Calculated properties

compound  space group  case  method  computed E_gap [eV]  experiment
hexagonal Cu₅ThSb₃  P6₃/mmc  -  r2SCAN+rVV10  0.0  -
tetragonal Fe₄WB₂P  I4/mcm  -  r2SCAN  0.0  -
majindeite (Mo₃Mg₂O₈)  -  -  HSE06  3.0  -
Li3CaCuTe3  R3m  -  HSE06  2.4  -
rhombohedral Ni₃Ge₂  R-3m  -  r2SCAN  0.0  -
tetragonal WSi2  I4/mmm  -  HSE06  0.0  WSi2 (hexagonal, P6222): band gap 0.4 eV (film, resistivity vs temperature)
rhombohedral SnLiAs  R-3m  -  r2SCAN+rVV10  0.0  -
monoclinic Ba₂O₃  C2/m  -  r2SCAN  2.9  -
Nb2Mn3Si  P63/mmc  -  r2SCAN  0.0  -
trigonal Ti₈N₉  P-3m1  no spin  r2SCAN  0.0  -
K4Cr4Te7Se  R3m  -  HSE06  0.4  -
cubic SnCuSc  F-43m  -  HSE06  0.0  -